Simulation summary

crystal & space group & system & theory & remark & result & experiment \\
\hline
CaSe$_{3}$Sn$_{2}$ & Immm & strained +0.75% in shear between [001] and [010] & AM05 & - & calculated E$_{g}$ (direct) 0.664 eV & - \\
ordered CuIn$_{0.5}$Ga$_{0.5}$S$_{2}$ & I$\bar{4}$ & - & evGW0@r2SCAN & - & calculated E$_{g}$ (direct) 3.182 eV & - \\
ordered In$_{0.75}$Ga$_{0.25}$As$_{0.75}$Sb$_{0.25}$ & Pm & -1.5% strain applied along the [001] axis & HISS+SOC & - & calculated E$_{g}$ (direct) 0.265 eV; strain energy per atom 2.353 meV atom⁻¹; uniaxial tensile stress (negative in compression) -1.806 GPa & - \\
sulfur dioxide & P2$_{1}$2$_{1}$2$_{1}$ & strained +3% in shear between [001] and [010] & PBEsol+D3(BJ) & - & calculated E$_{g}$ (direct) 3.151 eV & - \\
C$_{3}$GaGe$_{3}$N & Pm & constrained to the GaSi$_{3}$C$_{3}$N lattice & B3PW91 & - & calculated E$_{g}$ (direct) 4.430 eV & - \\
Cd$_{2}$CuGaSe$_{4}$ & I$\bar{4}$ & (110) biaxial strain, ε = -3.6% & DD-r2SCANH & - & calculated E$_{g}$ (direct) 1.224 eV & - \\
Tc2As3P5 & P1 & on the lattice of Mn2As3P5 & HISS & - & calculated E$_{g}$ (direct) 1.435 eV & - \\
Ca2Sn & Fm-3m & on the lattice of Ca2Ge & TASK & - & calculated E$_{g}$ (direct) 1.233 eV & unstrained Ca2Sn (Pnma): band gap 0.9 eV (298 K) \\
Mg3Cd3Se2Te4 & P3m1 & -1% biaxial strain in the (0001) plane & RS-DDH & - & calculated E$_{g}$ (direct) 1.919 eV & - \\
Br$_{4}$CsIn$_{3}$ & Cmmm & - & DD-RSH-CAM & - & calculated E$_{g}$ (direct) 3.000 eV & - \\
Ga2Al4N3As3 & Cm & -0.8% uniaxial strain along [100] & HISS & doubtful & calculated E$_{g}$ (direct) 0.793 eV & - \\
BaCO3 & R32 & on the lattice of SrCO3 & r2SCAN+D3(BJ) & - & calculated E$_{g}$ (direct) 5.282 eV & - \\